Calculated properties

clean (-111)-oriented monoclinic HfO2 surface, Nb atom (in Cl4Nb; bonded to 4 Cl, and to 2 O of the surface) of reacted NbCl5 (split into Cl4Nb (on Hf and O) and Cl (on Hf)), surface concentration Γ = 0.76 nm⁻²; PBEsol ΔSCF on r²SCAN+rVV10 geometries (remark: its lab check passed, but had no case like this; its calibration, in a metal, may not carry over; other products may be lower; less sure, as electrons probably drifted into a level that the hole pulls down; less sure for a transition metal in a compound); Nb 3d5/2 BE (vs. E_vac of the adsorbate-free surface, one-point calibration to experiment) 212.17 eV